DFT results

Compound, Case, Method, Remark, Result
surface obtained by adding 7.6 S atoms per nm² to bare Mo(100), "recoil ejection of Mo from the surface, outward normal kick, Mo site with 9 Mo-Mo and 4 Mo-S bonds to the surface, 1.25 Å down from the uppermost atom, 0.79 nm² surface cell at 0 K", PBEsol on r2SCAN geometries, the same calculation in r2SCAN missed its lab check on differences between elements' cohesive energies, vertical dissociation energy for removing a neutral molybdenum atom at fixed geometry 8.67 eV
"fluorinated monoclinic HfO₂(001) with 7.6 bridging F per nm², then modified by replacing O with 2 F at 5.7 per nm²", "recoil ejection of F from the surface, outward normal impulse on the fluorine atom, bound to the surface via 3 hafnium neighbors and recessed 2.37 Å from the highest atom, 1.06 nm² simulation cell at 0 K", HSE06 on r2SCAN geometries, not checked against measurements, vertical dissociation energy for removing a neutral fluorine atom at fixed geometry 7.05 eV
"Si(110) with one Si-H bond per outermost atom, of which 2.4 per nm² are converted to Si-F", "recoil ejection of F from the surface, outermost F coordinated to 1 Si of the surface, kicked straight out along the normal, lateral cell area 1.25 nm², 0 K", r²SCAN, this method missed its lab check on differences between elements' cohesive energies, vertical dissociation energy for removing a neutral fluorine atom at fixed geometry 5.80 eV
"initially bare W(110), then modified (added H: 21.2 per nm²)", "recoil ejection of W from the surface, kick along the outward normal to the W atom, which has 10 W-W and 4 W-H bonds to the surface and lies 1.21 Å below the highest atom, 0.85 nm² cell at 0 K", r2SCAN+rVV10 on r2SCAN geometries, the same calculation in r2SCAN missed its lab check on differences between elements' cohesive energies; the free atom's calculated spin isn't the real one's, vertical dissociation energy for removing a neutral tungsten atom at fixed geometry 12.24 eV
"2×1 reconstructed Si₀.₅Ge₀.₅(100) surface, each dimer atom bearing one H, with O added at a density of 3.3 per square nanometre", "recoil ejection of SiH from the surface, collective outward surface-normal kick of SiH, 1 Si-Ge and 2 Si-O substrate bonds, Si 1.36 Å below the highest atom, 1.22 nm² cell, 0 K", RPBE on r2SCAN geometries, not checked against measurements, neutral SiH removal energy at frozen geometry 9.42 eV